Compound & Space group & Case & Functional & Result \\
\hline
Ca2ScMoO6 & C2/m & - & HISS & largest spin moment on one atom 0.623 μB \\
LaAuSi (11-20) & P-6m2, no. 187 & t_film = 6.5 Å & r2SCAN meta-GGA & mean distance to the nearest neighbour 2.690 Å; distance between the film's outermost nuclei 4.572 Å; shortest distance between two atoms 2.467 Å \\